With evGW0@PBEsol, we obtain for La4Se3SCl4 [Pm] a calculated band gap of 2.9 eV. With DFT (r2SCAN), we obtain for Mo₄B₂SnGe [P6̄m2] a calculated band gap of 0.0 eV. Calculations on CuCoWTi [Pmmm] (under uniaxial strain of +2% in the [001] direction) with DFT (r2SCAN) yield a calculated band gap of 0.0 eV. Calculations on Bi₂Ag₂Ba₂SeS₅ [Pm] with DFT (PBEsol) yield a calculated band gap of 1.2 eV. With revM06, we obtain for ThSF₂ [Pmmn] a calculated band gap of 5.9 eV. With DFT (PBEsol), we obtain for ZrTiSb2O [C2/m] a calculated band gap of 0.0 eV. Calculations on Bi₂GeSb₂Te₇ [P3̄m1] with PBEsol0 yield a calculated band gap of 1.1 eV. Calculations on orthorhombic SiSe₂ with PBEsol+D3(BJ) yield a calculated band gap of 1.6 eV. When SiSe2 (phase not stated) is measured, the band gap is 2.4 eV.